DFT results

1. low-density amorphous InGaZnO₄ (5.53 g/cm³), O atom (bonded to 2 In and 2 Zn; 2.74 Å from the defect) at an O vacancy (charge 0; the missing O was bonded to 2 Ga and 3 Zn; nearest metals Zn at 1.7 Å, Ga at 1.7 Å, Ga at 2.3 Å, Zn at 2.4 Å and Zn at 2.5 Å): DFT-r2SCAN (remark: such values missed their lab check; a learned potential made the glass) ¹⁷O C_Q 4.10 MHz, EFG asymmetry parameter η 0.10